Simulation summary

With PET-OMat-S (machine-learned potential), we obtain for a (112̄0)-oriented Cd1 Hg1 S2 surface [P3m1] (8.3-Å-thick slab) a surface energy γ of 0.22 J m⁻².
Calculations on a (101̄0)-oriented Ge2 Ir2 La1 Mg1 surface [P3̄m1] (15.0-Å-thick slab) with HSE06 (remark: doubtful: it includes the strain energy of another functional's geometry) yield a surface energy γ of 1.50 J m⁻².
With GAM, we obtain for a (100)-oriented Cd2 Hg1 Te3 surface [Pmn2₁] (4.6-Å-thick slab) (remark: doubtful: it includes the strain energy of another functional's geometry) a surface energy γ of 0.11 J m⁻².
With HISS, we obtain for the (11-20) surface of Au2CuSn3 [P6322] (7.4 Å film) (remark: doubtful: it includes the strain energy of another functional's geometry) a surface energy γ of 0.74 J m⁻².
Calculations on a (110)-oriented In1 Ni1 Pd1 Y1 surface [F4̄3m] (4.6-Å-thick slab) with HSEsol+SOC (remark: doubtful: it includes the strain energy of another functional's geometry) yield a surface energy γ of 1.08 J m⁻².
Calculations on a (110)-oriented Au2 Cs1 P1 surface [Cmcm] (8.7-Å-thick slab) with r²SCAN yield a surface energy γ of 0.53 J m⁻².
With PBEsol, we obtain for the (10-10) surface of CsRb3Au4 [R-3m] (8.3 Å film) a surface energy γ of 0.21 J m⁻².
Calculations on the (001) surface of Hf2Ir [I4/mmm] (20.8 Å film) with MACE-MPA-0 (machine-learned potential) yield a surface energy γ of 1.75 J m⁻².
Calculations on a (112̄0)-oriented Bi1 Sn2 Zn1 surface [R3m] (6.5-Å-thick slab) with r²SCAN yield a surface energy γ of 0.35 J m⁻².
With HISS, we obtain for a (010)-oriented Ge4 Hf2 Ti3 surface [P2₁/c] (3.4-Å-thick slab) (remark: doubtful: it includes the strain energy of another functional's geometry) a surface energy γ of 2.25 J m⁻².
With r²SCAN, we obtain for the (100) surface of Au3Ag2In2 [C2/m] (11.8 Å film) (remark: doubtful: it includes the strain energy of another functional's geometry) a surface energy γ of 0.65 J m⁻².
With WC, we obtain for a (010)-oriented Bi2 F8 Zn1 surface [C2/m] (3.7-Å-thick slab) (remark: doubtful: it includes the strain energy of another functional's geometry) a surface energy γ of 0.46 J m⁻².